DFT results

## intermetallic NbAu$_{2}$Zn$_{3}$ in P4/mmm, neutral Zn vacancy ($\mathrm{V_{Zn}}$) (next to 8 Au and 4 Zn), 24-atom cell, from the pure elements
PET-OMat-S (machine-learned potential) results
formation energy: 0.6 eV

## ordered AlP$_{0.8}$Sb$_{0.2}$ in Cm, Ga substitutional on Al ($\mathrm{Ga_{Al}}$) (site 5 of 5), 1 in 25
r²SCAN+rVV10 results
substitution energy: 0.2 eV

## SrPd3P in C2/m, neutral Pd vacancy (12-fold site), 30-atom cell
PBEsol+DMFT results
long-time d-shell moment in the paramagnet (maximum over sites): 0.029 μB
largest instantaneous d-shell moment m$_{inst}$: 0.633 μB

## rhodium telluride Rh$_{3}$Te$_{8}$ in R$\bar{3}$
PBEsol results
density of states within about 0.4 eV of the Fermi energy: 0.349 states/eV per atom

## niobium vanadium iodide NbVI$_{6}$ in P$\bar{3}$1m, neutral interstitial Li atom ($\mathrm{Li_{i}}$), 24-atom cell
HSE06+SOC results
net magnetic moment of the simulation cell (spin only): 5.099 μB
largest local magnetic moment (spin contribution): 2.513 μB
max. abs. orbital moment on a single atom: 0.269 μB

## intermetallic MgYSc$_{4}$ in P4/mmm, Hf substitutional on Y ($\mathrm{Hf_{Y}}$), 1 in 4
r2SCAN results
unit-cell edge length a: 3.388 Å
c-axis lattice parameter: 13.22 Å
average bond length at the dopant site (12 nearest neighbors): 3.321 Å
volume change per atom: -2.154 %

## ordered Sc$_{3.5}$Ga$_{1.5}$N in Cmmm, neutral Sc vacancy ($\mathrm{V_{Sc}}$) (site 1 of 4), 24-atom cell
r2SCAN results
average outward displacement of the defect's nearest neighbors: 0.185 Å
maximum host-atom displacement Δr$_{max}$: 0.185 Å

## ordered Sn$_{0.25}$Si$_{0.75}$ in P1
PBEsol results
ΔE$_{f}$: 0.2 eV atom⁻¹

## Au$_{2}$AsPO$_{8}$ in C2
N12 results
remark: doubtful: it relaxed to a cell whose proportions differ from the given one's by over 8%
static dielectric constant ε$_{0}$: 6

## alpha-GeS, Bi substitutional on Ge ($\mathrm{Bi_{Ge}}$), 1 in 16
LDA results
remark: doubtful: it includes the strain energy of another functional's geometry
substitution energy: 0.4 eV

## W$_{2}$O$_{3}$IBr$_{3}$ in Cm
rev-vdW-DF2 results
volume per atom: 24 Å3/atom

## Pd2Ga2Al in P-3m1
r2SCAN results
density of states within about 0.4 eV of the Fermi energy: 0.232 states/eV per atom

## intermetallic GaAl$_{5}$ in P$\bar{3}$m1, In substitutional on Ga ($\mathrm{In_{Ga}}$), 1 in 4
MS-PBEl results
substitution energy: 0.5 eV

## HfTaCN(11$\bar{2}$0) surface in R$\bar{3}$m, 4.8 Å film
HSE06 results
remark: doubtful
density of states within about 0.2 eV of the Fermi energy: 0.349 states/eV per atom

## PbSnSSe in P2$_{1}$/m, neutral Sn vacancy ($\mathrm{V_{Sn}}$), 32-atom cell
r2SCAN results
average outward displacement of the defect's nearest neighbors: 0.084 Å
maximum host-atom displacement Δr$_{max}$: 0.241 Å

## Fe$_{2}$Ni$_{10}$AsP in I4/mmm
r2SCAN results
density of states within about 0.4 eV of the Fermi energy: 0.492 states/eV per atom
electron spin polarization in an energy window around E$_{F}$: -31.01 %
largest local magnetic moment (spin contribution): 3.354 μB

## rhodium palladium silicide Rh$_{2}$PdSi$_{2}$ in P4/mbm, neutral interstitial C atom ($\mathrm{C_{i}}$), 30-atom cell, from the pure elements
mBEEF results
remark: doubtful: it includes the strain energy of another functional's geometry
formation energy: 3.4 eV

## intermetallic Ru$_{2}$CoNi(11$\bar{2}$0) surface in R$\bar{3}$m, 7.8 Å film
HSE06 results
remark: doubtful: it includes the strain energy of another functional's geometry
surface energy: 2.2 J/m2

## intermetallic Au$_{4}$Ag$_{3}$In$_{2}$ in C2/m
rev-vdW-DF2 results
remark: doubtful: it includes the strain energy of another functional's geometry
ΔE$_{f}$: -0.1 eV atom⁻¹

## Ga$_{2}$Al$_{2}$B$_{3}$P$_{7}$ in Cm, neutral P-on-B antisite defect ($\mathrm{P_{B}}$) (site 3 of 3), 42-atom cell, from the pure elements
r2SCAN results
formation energy: 1.2 eV

## lanthanum samarium nitride LaSmN$_{2}$ in P4/mmm
MACE-MPA-0 (machine-learned potential) results
bulk modulus: 137 GPa

## PrPd2Si2 in #139, Li_Pd, Li doping level: 25%
PBEsol results
remark: not the ground state; doubtful: the run may have ended in a false, metastable or unconverged electronic or spin state
density of states within about 0.4 eV of the Fermi energy: 1.581 states/eV per atom
electron spin polarization in an energy window around E$_{F}$: 66.52 %
net magnetic moment of the simulation cell (spin only): 3.993 μB

## vanadium tin selenide VSn$_{2}$Se$_{6}$ in R$\bar{3}$, sheet, 1 layer
optB88-vdW results
remark: doubtful: the cells may differ in a second way, such as a distortion that only some of them made, so their differences needn't come from the stated change
density of states within about 0.2 eV of the Fermi energy: 0.463 states/eV per atom

## CrN in I4/m, W substituting for Cr, 1 in 12
HSE06 results
remark: doubtful: the cells may differ in a second way, such as a distortion that only some of them made, so their differences needn't come from the stated change
density of states within about 0.4 eV of the Fermi energy: 0.372 states/eV per atom